crystal & space group & case & method & remark & E − E(Fm-3m ordering) [meV atom⁻¹] \\
\hline
TiNiCo6 & P4/mmm & P4/mmm ordering, 33% unlike pairs & WC & doubtful: it includes the strain energy of another functional's geometry & -31.50 \\